Computed values

InAl$_{3}$O$_{6}$ in C2/m | SevenNet-0 (machine-learned potential) | bulk modulus 139 GPa
SiGe in P6$_{3}$mc | r²SCAN | bulk modulus 84 GPa